Simulation summary

interstitial H near the interface of amorphous SiO2 on β-Ga2O3(010), 5.3 Å into the β-Ga2O3 from interface 2, bonded to 1 O at charge +1, bonded to 1 O at charge -1 | HSE06 hybrid DFT (remark: one site in one model; shallow levels aren't counted; the H stays a proton, with its electrons on the stack's own atoms) | preferred charge state for Fermi level at VBM (β-Ga2O3): 1 e | stable charge state at EF = CBM of β-Ga2O3: -1 e
C on O's site near the interface of amorphous Al2O3 on β-Ga2O3(-201), 3.4 Å into the β-Ga2O3 from interface 1 | r2SCAN meta-GGA (remark: one site in one model; shallow levels aren't counted; includes a wider rearrangement of the stack; a more oxidized form may be more stable; its depth differs with its charge) | preferred charge state for Fermi level at VBM (β-Ga2O3): 4 e | stable charge state at EF = CBM of β-Ga2O3: -1 e